Calculated properties

compound & system & method & remark & result \\
\hline
low-density amorphous structure of InGaZnO4 at 4.75 grams per cubic centimetre & In atom (neighbours O at 2.09, 2.16, 2.18, 2.22, 2.24 and 2.35 Å; nearest metal Zn at 3.05 Å; 4.38 Å from the defect) at an O vacancy (charge +1; the missing O was bonded to 3 In; nearest metals In at 2.0 Å, In at 2.3 Å, In at 2.4 Å, Ga at 3.3 Å and Ga at 3.7 Å) & HSE06 on r2SCAN geometries & a learned potential made the glass; this form is never the stable one in HSE06 & net s spin on the atom (in its PAW sphere) 0.001 electrons; net p spin on the atom (in its PAW sphere) -0.001 electrons; net d spin on the atom (in its PAW sphere) 0.000 electrons \\
amorphous In-Ga-O with In:Ga = 1:1 & O atom (neighbours In at 2.04 Å (which has 3 O), In at 2.07 Å (5 O), In at 2.10 Å (6 O); 2.98 Å from the defect) at an O vacancy holding one H (charge 0; as H on metal; the missing O was bonded to 1 In and 2 Ga; nearest metals In at 1.6 Å, Ga at 2.0 Å, Ga at 2.7 Å, Ga at 3.5 Å and In at 3.7 Å) & r2SCAN meta-GGA & a learned potential made the glass; this form is never the stable one in HSE06 & net s spin on the atom (in its PAW sphere) 0.004 electrons; net p spin on the atom (in its PAW sphere) 0.063 electrons \\